Compound, Case, Theory, Remark, "Strongest-binding-site segregation energy, relative to the most stable site in bulk Rh (negative if bound) [eV]"
Si at the Σ5(001) twist GB in fcc Rh, boundary loaded with 1.38 solute atoms per nm², RPBE, the same calculation in r2SCAN missed its lab check, -0.54